Simulation summary

amorphous-phase InGaZnO₄, O atom (bonded to 3 In; 3.42 Å from the defect) at interstitial H (charge -1; as a hydroxyl; nearest metals In at 2.5 Å, In at 2.5 Å, In at 2.6 Å, Zn at 2.9 Å and Ga at 3.1 Å)
functional: LAK on r2SCAN geometries
remark: such values missed their lab check; a learned potential made the glass; metals trap two of the electrons, and in HSE06 such forms are almost never as stable as charge +1; includes a lasting rearrangement of the glass
quadrupole coupling C_Q of ¹⁷O: 4.76 MHz